Hg3ZnSTe3 (R3m) by r2SCAN -> heat of formation -0.26 eV atom⁻¹
AgHg2Ga (R3m) by LDA -> heat of formation 0.03 eV atom⁻¹